{"compound": "a-InGaZnO (In:Ga:Zn = 1:1:2)", "system": "O atom (neighbours Ga at 1.85 Å (which has 4 O), Zn at 1.90 Å (4 O), Zn at 1.93 Å (3 O); 2.53 Å from the defect) with the most spin in its sphere at an O vacancy holding two H (charge +1; as two H on metals; the missing O was bonded to 1 In and 3 Zn; nearest metals Zn at 1.8 Å, Zn at 2.1 Å, In at 2.1 Å, Zn at 2.6 Å and Zn at 3.5 Å)", "method": "r²SCAN", "remark": "a learned potential made the glass; this form is never the stable one in HSE06", "isotropic hyperfine interaction constant of the ¹⁷O nucleus [MHz]": -30.8, "principal value of A(¹⁷O) with the smallest magnitude [MHz]": -10.2, "intermediate-magnitude principal component of the oxygen-17 hyperfine interaction [MHz]": -10.4, "largest-magnitude principal value of the ¹⁷O hyperfine tensor [MHz]": -71.7}